Simulation summary

Formula & System & Theory & Remark & net Mo atom uptake per ALD cycle at 200 °C [atoms/nm²] & net Mo atom uptake per ALD cycle at 300 °C [atoms/nm²] & net Mo atom uptake per ALD cycle at 400 °C [atoms/nm²] \\
\hline
thermal ALD of Mo on Mo(111) using MoOCl4 and HCOOH & doses: 10 Pa for 2 s then 100 Pa for 10 s, with 5 s purges & a mean-field microkinetic model on RPBE//rev-vdW-DF2 (worse than guessing on published processes) & this model missed its lab check; a real surface may go on oxidising; saturation is unsure, as dense layers rebuild the surface; etching; that may be false, as this functional puts deposition too far uphill & -3.4 & -97 & -5100 \\